First-principles data

According to HSE06 on r²SCAN+rVV10 geometries, Pbcn-phase HfO2:V (V on 12.5% of cation sites) with compensating cation vacancies on 3.12% of cation sites (stress-free, Hf27V4O64 SQS supercell, one configuration) (remark: not checked against measurements) has an energy relative to the polar Pca21 phase of -36.4 meV per formula unit. According to HSE06 on r²SCAN+rVV10 geometries, Pbcn-phase Hf0.5Zr0.5O2 with Ti substituting 9.38% of the cations (stress-free, Zr15Hf14Ti3O64 SQS supercell, one configuration) (remark: not checked against measurements) has an energy relative to the polar Pca21 phase of -6.7 meV per formula unit. At the DFT (r2SCAN) level, monoclinic (P21/c) Hf0.5Zr0.5O2 with La on 6.25% and Y on 6.25% of cation sites and compensating vacancies on 3.12% of O sites (stress-free, Hf14Zr14La2Y2O62 SQS supercell, one configuration) (remark: not checked against measurements) shows an energy relative to the polar Pca21 phase of -20.2 meV per formula unit. At the DFT (LDA) level, P21/c monoclinic HfO2 with cation-site Al (6.25%) and anion-site F (3.12%) (stress-free, Hf30Al2O62F2 SQS supercell, one configuration) (remark: not checked against measurements) shows an energy relative to the polar Pca21 phase of -49.4 meV per formula unit. According to r²SCAN+rVV10, tetragonal P42/nmc Hf0.5Zr0.5O2 with Ge substituting 18.8% of the cations (stress-free, Hf13Zr13Ge6O64 SQS supercell, one configuration) (remark: this method missed its lab check; the polar phase is strongly distorted; the tetragonal cell is distorted, and is tetragonal only on average) has an energy relative to the polar Pca21 phase of -38.0 meV per formula unit. At the r²SCAN+rVV10 level, HfO2 with the monoclinic P21/c structure, Mn acceptors on 3.12% of the cation sublattice, O-site vacancies (1.56%) providing charge compensation (stress-free, Hf31MnO63 SQS supercell, one configuration) (remark: not checked against measurements) shows an energy relative to the polar Pca21 phase of -44.1 meV per formula unit. According to HSE06 on r²SCAN+rVV10 geometries, Sc,F-codoped t-Hf0.5Zr0.5O2 (P42/nmc) with 6.25% Sc on the cation sublattice and 3.12% F on the anion sublattice (stress-free, Hf15Zr15Sc2O62F2 SQS supercell, one configuration) (remark: the same calculation in r2SCAN+rVV10 missed its lab check) has an energy relative to the polar Pca21 phase of 56.6 meV per formula unit. According to DFT (r2SCAN), monoclinic (P21/c) ZrO2 with Al on 6.25% of the cation sites and Ta on 6.25% of the cation sites (stress-free, one quasi-random Zr28Al2Ta2O64 cell) (remark: not checked against measurements) has an energy relative to the polar Pca21 phase of -49.5 meV per formula unit. According to DFT (r2SCAN), ZrO2:Y,F (antipolar Pbca, Y = 3.12% of cations, F = 1.56% of anions) (stress-free, Zr31YO63F SQS supercell, one configuration) (remark: not checked against measurements) has an energy relative to the polar Pca21 phase of -8.7 meV per formula unit. At the DFT (r2SCAN) level, non-polar orthorhombic (Pbcn) HfO2 with Al on 12.5% of the cation sites, Ti on 6.25% of the cation sites and compensating vacancies on 3.12% of the O sites (stress-free, one quasi-random Hf26Al4Ti2O62 cell) (remark: not checked against measurements; the polar phase is strongly distorted) shows an energy relative to the polar Pca21 phase of -17.2 meV per formula unit. According to DFT (r2SCAN), monoclinic (P21/c) HfO2 with Si on 6.25% of the cation sites, the dopants successively filling adjacent cation planes perpendicular to the polar phase's b axis (relaxed lattice, Hf30Si2O64 simulation cell) (remark: not checked against measurements) has an energy relative to the polar Pca21 phase of -28.3 meV per formula unit. According to DFT (PBEsol), antipolar orthorhombic (Pbca) ZrO2 with Mo on 12.5% of the cation sites and compensating vacancies on 6.25% of the cation sites (stress-free, one quasi-random Zr26Mo4O64 cell) (remark: not checked against measurements) has an energy relative to the polar Pca21 phase of 15.1 meV per formula unit. At the DFT (r2SCAN) level, HfO2 with the monoclinic P21/c structure, Fe acceptors on 12.5% of the cation sublattice, O-site vacancies (3.12%) providing charge compensation (stress-free, Hf28Fe4O62 SQS supercell, one configuration) (remark: not checked against measurements) shows an energy relative to the polar Pca21 phase of -58.1 meV per formula unit. According to HSE06 on r²SCAN+rVV10 geometries, tetragonal (P42/nmc) Hf0.5Zr0.5O2 co-doped with Y on 6.25% and Ce on 3.12% of the cation sites, with compensating vacancies on 1.56% of the O sites (stress-free, Zr15Hf14Y2CeO63 SQS supercell, one configuration) (remark: the same calculation in r2SCAN+rVV10 missed its lab check) has an energy relative to the polar Pca21 phase of 16.5 meV per formula unit. According to DFT (r2SCAN), (Ga, Nb):Hf0.5Zr0.5O2, antipolar orthorhombic Pbca, Ga/(all cations) = 12.5%, Nb/(all cations) = 12.5% (stress-free, Hf12Zr12Ga4Nb4O64 SQS supercell, one configuration) (remark: not checked against measurements) has an energy relative to the polar Pca21 phase of 26.7 meV per formula unit. According to HSE06 on r²SCAN+rVV10 geometries, monoclinic (P21/c) HfO2 with Y on 12.5% and Ge on 6.25% of cation sites and compensating vacancies on 3.12% of O sites (stress-free, Hf26Y4Ge2O62 SQS supercell, one configuration) (remark: not checked against measurements) has an energy relative to the polar Pca21 phase of -39.6 meV per formula unit. According to HSE06 on r²SCAN+rVV10 geometries, vacancy-compensated Y-doped ZrO2 in the antipolar Pbca structure, 18.8% Y on cation sites, 4.69% V_O on O sites (stress-free, Zr26Y6O61 SQS supercell, one configuration) (remark: not checked against measurements; the polar phase is strongly distorted; a more distorted form of the stress-free polar phase is lower; the antipolar phase is strongly distorted; a more distorted form of the stress-free antipolar phase is lower) has an energy relative to the polar Pca21 phase of -7.4 meV per formula unit. At the r²SCAN+rVV10 level, P42/nmc tetragonal ZrO2, Y on 6.25% of cation sites, compensating O vacancies on 1.56% of O sites (stress-free, Zr30Y2O63 SQS supercell, one configuration) (remark: this method missed its lab check) shows an energy relative to the polar Pca21 phase of -2.8 meV per formula unit. At the DFT (PBEsol) level, monoclinic (P21/c) Hf0.5Zr0.5O2 with Gd on 3.12% and Ga on 3.12% of cation sites and compensating vacancies on 1.56% of O sites (stress-free, Hf15Zr15GdGaO63 SQS supercell, one configuration) (remark: not checked against measurements) shows an energy relative to the polar Pca21 phase of -47.7 meV per formula unit. According to r²SCAN+rVV10, P42/nmc tetragonal HfO2, Gd on 12.5% of cation sites, compensating O vacancies on 3.12% of O sites (stress-free, Hf28Gd4O62 SQS supercell, one configuration) (remark: this method missed its lab check; the tetragonal cell is distorted, and is tetragonal only on average) has an energy relative to the polar Pca21 phase of -14.7 meV per formula unit. At the DFT (LDA) level, Ti-doped m-ZrO2 (P21/c), 3.12 cat% Ti (stress-free, Zr31TiO64 SQS supercell, one configuration) (remark: not checked against measurements) shows an energy relative to the polar Pca21 phase of -41.3 meV per formula unit. According to HSE06 on r²SCAN+rVV10 geometries, antipolar orthorhombic (Pbca) ZrO2 with La on 12.5% of the cation sites and compensating vacancies on 3.12% of the O sites, with the dopants filling adjacent cation planes in turn, normal to the polar phase's a axis (relaxed lattice, Zr28La4O62 simulation cell) (remark: not checked against measurements; a more distorted form of the stress-free polar phase is lower) has an energy relative to the polar Pca21 phase of -15.4 meV per formula unit. At the r²SCAN+rVV10 level, Nb,N-codoped t-ZrO2 (P42/nmc) with 3.12% Nb on the cation sublattice and 1.56% N on the anion sublattice (stress-free, Zr31NbO63N SQS supercell, one configuration) (remark: this method missed its lab check) shows an energy relative to the polar Pca21 phase of 24.7 meV per formula unit. At the DFT (PBEsol) level, Ti-doped m-HfO2 (P21/c), 18.8 cat% Ti (stress-free, Hf26Ti6O64 SQS supercell, one configuration) (remark: not checked against measurements) shows an energy relative to the polar Pca21 phase of -75.7 meV per formula unit.